r2SCAN+rVV10 run on Si(100)-(2×1), with one H on each dimer atom, reaction BuPO3H2 → O2P(OH)Bu* + H* (by O-H scission, opening one of the surface's Si-Si bonds; BuPO3H2 = butylphosphonic acid), 1.18 nm² cell (remark: not checked against measurements) finished: reaction energy before product desorption, relative to the separated reactants = -1.12 eV
RPBE//rev-vdW-DF2 run on the reaction SiH3CH3* → SiH2CH3* + H* on Si-terminated TiSi(210) (axes b < c < a) (remark: not checked against measurements) finished: reaction energy with each species adsorbed separately = -0.12 eV
r2SCAN+rVV10//rev-vdW-DF2 run on the reaction Ta(N(CH3)2)4(NH2)* + H* → Ta(N(CH3)2)3(NH2)* + HN(CH3)2* on N-terminated ε-TaN(10-11) (remark: this method puts whole depositions too far uphill) finished: reaction energy with each species adsorbed separately = -1.48 eV
RPBE//rev-vdW-DF2 run on step in which adsorbed CH2NC and adsorbed O react to give adsorbed CHNC and adsorbed OH on Ru(0001) (remark: not checked against measurements) finished: reaction energy with each species adsorbed separately = 0.79 eV
rev-vdW-DF2 run on scission of surface-bound Mo(CH2CHCH2)(CO)2 into surface-bound Mo(CH2CHCH2)(CO) and CO on Mo(321) (remark: this method puts whole depositions too far uphill) finished: reaction energy with each species adsorbed separately = -0.01 eV
RPBE//rev-vdW-DF2 run on PH2(ads) → PH(ads) + H(ads) on the Rh(211) surface (remark: not checked against measurements) finished: reaction energy with each species adsorbed separately = -1.12 eV
r2SCAN+rVV10 run on bare W(110), reaction LaCp3 → La(C5H5)2* + C5H5* (LaCp3 = tris(cyclopentadienyl)lanthanum), 1.13 nm² cell (remark: not checked against measurements) finished: reaction energy before product desorption, relative to the separated reactants = -3.59 eV
r2SCAN on r2SCAN+rVV10 geometries run on Si3N4 (amorphous), reaction Si-N + HF → Si-F + H-N of one molecule with one Si-N bond, single reaction site picked for a low TS: breaking bond 1.66 Å, first shell of attacked Si 4 N, first shell of leaving N 3 Si, angles to the bond at leaving atom 113° and 121° (remark: the same calculation in r2SCAN+rVV10 missed its lab check on reaction energies; a learned potential made the glass; the attacked bond doesn't fully break) finished: reaction energy ΔE referenced to the isolated molecule and the bare glass, negative if favorable = -1.53 eV
HSE06-D3(BJ)//r2SCAN+rVV10 run on amorphous SiO2 with 4.1 OH per nm², reaction O-H* + Ru(chd)(CO)3 → O-Ru(CO)3(chd·H)* (Ru(chd)(CO)3 = tricarbonyl(1,3-cyclohexadiene)ruthenium), 1.45 nm² cell (remark: not checked against measurements; one patch of a glass that a learned potential made; the slab has a lower form) finished: reaction energy before product desorption, relative to the separated reactants = -0.61 eV
r2SCAN+rVV10//rev-vdW-DF2 run on step in which adsorbed CH3C(O)O and adsorbed O react to give adsorbed CH2C(O)O and adsorbed OH on Ir(211) (remark: not checked against measurements) finished: reaction energy with each species adsorbed separately = 0.46 eV
r2SCAN+rVV10 run on hydrogenated amorphous silicon carbide (SiC:H) with 42% H (modelled as Si40C44H60), reaction Si-C + H2O → Si-OH + H-C of one molecule with one Si-C bond, at one 1.9 Å bond picked for a low transition state, with the attacked Si bonded to 4 C, and the leaving C to 4 Si at angles of 86°, 121° and 122° to the bond (remark: this method missed its lab check on reaction energies; the glass is a bond-switching model) finished: reaction energy ΔE referenced to the isolated molecule and the bare glass, negative if favorable = 0.72 eV
RPBE//rev-vdW-DF2 run on formation of cyclo[CH(SiI2)CHCHCHCH]* and I* from cyclo[CH(SiI3)CHCHCHCH]* on the Si termination of tetragonal MoSi2(112) (remark: not checked against measurements; the surface itself rearranges) finished: reaction energy with each species adsorbed separately = -0.92 eV